According to N12-SX, a sheet of boron monoselenide (2L, θ = 180°, Se atop B) has a calculated band gap of 3.28 eV.